First-principles data

| formula | space group | case | method | remark | result |
|---|---|---|---|---|---|
| BaSeO4 | I41/amd, no. 141 | - | hybrid DFT (HSE06) | - | computed energy gap 6.0 eV |
| KAuO2 | Cmcm | -0.75% biaxial strain in the (001) plane | DFT (r2SCAN) | - | lowest zone-center optical phonon frequency (negative if imaginary) 79.40 cm-1; ⟨ε_∞⟩ 3.521; polarization-averaged long-wavelength refractive index 1.877 |
| Heusler MgNi2In | - | - | r2SCAN+rVV10 | - | atomic volume 14 Å³/atom |
| Co2FeAl | Fm-3m, no. 225 | - | DFT (r2SCAN) | - | atomic volume 11 Å³/atom |
| Mg2ZnN2 | I4/mmm, no. 139 | +2% uniaxial strain along [100], other dimensions held | vdW-DF-C09 | - | strain energy 3.933 meV per atom; uniaxial stress σ (positive in tension) 5.137 GPa |
| Mg2GeSiP4 | I-4, no. 82 | - | r2SCAN+D3(BJ)-ATM | - | hole effective mass (harmonic mean over directions) 0.361 m_0; largest normal-mode wavenumber at the simulation cell's Brillouin-zone center 476.9 cm-1 |
| MoVTe4 | P-6m2, no. 187 | -1.5% uniaxial strain along [1-100] | DFT (r2SCAN) | - | magnetic moment 0.2 Bohr magnetons per atom |
| IrNi | R-3m | - | PBEsol+DMFT | - | largest long-lived d-shell local moment in the paramagnetic state 0.169 Bohr magnetons; largest equal-time local magnetic moment of any d shell 1.045 Bohr magnetons; mass enhancement m*/m 1.372 |
| Cu2CdSiS2Se2 | Fmm2 | - | DFT (LDA) | - | hole effective mass (harmonic mean over directions) 0.391 m_0 |
| TiCu2Sb | P4/mmm, no. 123 | - | PET-OMAD-S (machine-learned potential) | without LO-TO splitting | highest-frequency Γ mode without LO–TO splitting 284 cm-1 |
| Hf2N2Se | P63/mmc, no. 194 | -0.75% biaxial strain in the (0001) plane | DFT (r2SCAN) | - | atomic volume 15 Å³/atom |
| HgTl2ClF | I-4m2, no. 119 | - | DFT-PBEsol | doubtful: the cell and its end members may not have kept one structure | energy relative to the composition-weighted average of HgTl2F2 and HgTl2Cl2 in their I4/mmm forms 90.01 meV per atom |
| Ni5Al3 | Cmmm, no. 65 | +2% biaxial strain in the (100) plane | PBEsol+DMFT | - | largest long-lived d-shell local moment in the paramagnetic state 0.074 Bohr magnetons; largest equal-time local magnetic moment of any d shell 1.002 Bohr magnetons; mass enhancement m*/m 1.311 |
| Y2MnFe3Al4C2 | Fmmm, no. 69 | - | DFT-PBEsol | - | atomic volume 13 Å³/atom |
| SnSi5 | I-4m2 | at 4.5 GPa | DFT-PBEsol | without LO-TO splitting | highest-frequency Γ mode without LO–TO splitting 501 cm-1 |
| TiV | Pm-3m, no. 221 | - | r2SCAN-L | not the ground state; doubtful | computed energy gap 0.0 eV |
| Hg3Zn5S5Se3 | P3m1 | - | hybrid DFT (HSE06) | - | average electron effective mass 0.12 m_0 |
| AgInSn | I4mm, no. 107 | - | PET-MAD-S 1.6 (machine-learned potential) | - | elastic tensor component C11 72.29 GPa; elastic tensor component C12 47.36 GPa; elastic tensor component C13 38.91 GPa; elastic tensor component C33 65.34 GPa; elastic tensor component C44 -13.59 GPa |
| TiV2Co6Sn3 | Immm, no. 71 | at 4 GPa | DFT (LDA) | - | magnetic moment 0.5 Bohr magnetons per atom |
| Ag2InBSe4 | I-4, no. 82 | - | PET-OMat-S (machine-learned potential) | - | atomic volume 24 Å³/atom |
| Sc2Ga2AlN5 | R3m, no. 160 | - | PET-OMat-S (machine-learned potential) | - | polycrystalline shear modulus in the Voigt-Reuss-Hill approximation 65.95 GPa; Hill-averaged Young's modulus 172.6 GPa; elastic tensor component C11 268.0 GPa; elastic tensor component C12 94.44 GPa; elastic tensor component C13 81.23 GPa; elastic tensor component C33 306.8 GPa |
| KScSe2 | P-3m1, no. 164 | - | rev-vdW-DF2 | - | atomic volume 26 Å³/atom |
| TaSn | P213, no. 198 | - | DFT (r2SCAN) | - | atomic volume 20 Å³/atom |
| AgGaTe2 | R3m | - | vdW-DF-cx | without LO-TO splitting | highest-frequency Γ mode without LO–TO splitting 212 cm-1 |